Computed values

PBEsol run on orthorhombic MnCu2B4 (Immm) finished: Hill-averaged shear modulus GH = 81.69 GPa, Young's modulus (Voigt–Reuss–Hill average) = 216.8 GPa, Poisson's ratio (Hill) = 0.327, polycrystalline P-wave velocity = 6.973 km/s, polycrystalline transverse sound velocity = 3.537 km/s, ΘD (elastic) = 585.7 K
r2SCAN run on pre-perovskite lead(II) titanate (I4/m), at 20 GPa finished: (V − V0)/V0 = -17.43 %
PBEsol run on tetragonal Ba5Ga (P4/mmm) finished: density of states within about 0.2 eV of the Fermi energy = 1.463 states/eV per atom, Hill-averaged shear modulus GH = 7.36 GPa, Young's modulus (Voigt–Reuss–Hill average) = 18.07 GPa, C11 = 29.73 GPa, C12 = 3.08 GPa, C13 = 5.74 GPa
HSE06@PBE run on cubic LiCl (lithium chloride) (Pm-3m) finished: calculated smallest valence-to-conduction band gap at the same k-point = 6.344 eV; vs experiment: LiCl (NaCl structure, Fm-3m): band gap 9.4 eV